Computed values

RuSi (ruthenium monosilicide) (Pm3̄m, #221), Sn diffusion via vacancies, at a Si lattice site with a paired Si vacancy, rich limits bounded by the pure elements or by spontaneously forming vacancies, no competing compounds included by optB86b-vdW on r2SCAN geometries (remark: the same calculation in r2SCAN missed its lab check; diffusion in real samples may be far faster) → activation energy of diffusion with equilibrium vacancies (Ru-rich) 2.04 eV, activation energy of diffusion with equilibrium vacancies (Si-rich) 2.64 eV